According to DFT-LDA, Be-Zr co-doped wurtzite GaN with 16.7% Be and 16.7% Zr on the cation sites (stress-free, one quasi-random Ga32Be8Zr8N48 cell, uniform polarization reversal through the layered hexagonal structure) (remark: the same calculation in r2SCAN+rVV10 missed its lab check; real films switch at far lower fields) has an intrinsic coercive field from the path's steepest slope (forward) of 25.3 MV/cm and an intrinsic coercive field from the path's steepest slope (backward) of 24.5 MV/cm.